## ZnSiAsP in I212121
DFT (r2SCAN) results
largest linear electro-optic coefficient: 2.73 pm/V
largest product of the cubed refractive index and the Pockels coefficient: 88.7 pm/V
maximum electro-optic figure of merit n³r/ε (ε along the field): 7.46 pm/V